Calculated properties

According to vdW-DF-cx, a two-dimensional (2D) nanosheet of alpha-MoO3 (N = 2 layers) has an EA of 6.71 eV. When MoO3 (Pnma) is measured, the electron affinity is 6.4 eV.
According to DFT-PBEsol, rock-salt HfN(001) in Fm-3m, cubic (t_film = 6.7 Å) has an average nearest-neighbor distance ⟨dNN⟩ of 2.186 angstrom, a distance between the top and bottom atomic planes of the slab of 4.678 angstrom and a separation of the closest pair of atoms of 2.119 angstrom.
At the DFT-PBEsol level, Cd substituting for Al in AgCuAl in Imm2 (20% Cd) shows a unit-cell parameter a of 3.110 angstrom, a lattice parameter b of 3.170 angstrom, a cell length c of 8.834 angstrom, a ⟨dNN⟩ (dopant site, 14-fold coordination) of 2.877 angstrom and an atomic volume change ΔΩ/Ω0 of 2.750 %.
At the DFT-PBE level, the (11-20) surface of HfNbCN in P-6m2 (3.7 Å film) (remark: doubtful: it includes the strain energy of another functional's geometry) shows a surface formation energy of 1.69 J/m2.
According to DFT-PBEsol, the (001) surface of karrooite (MgTi2O5) in Cmcm (15.0 Å film) has an IP of 6.13 eV.
According to DFT (LDA), Si-site Ga (site 4 of 5) in ordered Sn0.375Si0.625 in P3m1, trigonal (on 1 of 20 sublattice sites) (remark: doubtful: it includes the strain energy of another functional's geometry) has an energy of substitution of -0.03 eV.
According to rev-vdW-DF2, a two-dimensional (2D) nanosheet of MoSeTe in P63mc, hexagonal (1L nanosheet) (remark: doubtful) has an EA of 3.64 eV.
According to PET-OMat-S (machine-learned potential), ordered Ge0.5Sn0.5S0.5Se0.5 in R3m, rhombohedral has an average volume per atom of 24.7 Å^3/atom.